First-principles data

Formula	Space group	Case	Functional	Electronic density of states near the Fermi level (within about 0.2 eV) [states/eV per atom]	Mean Fermi speed [10⁵ m/s]	Elastic strain energy [meV/atom]	Shear stress [GPa]
Mo₂NbTi	C2/m, #12	+4.5% [001]/[010] shear strain	PBE	1.114	4.481	7.129	3.077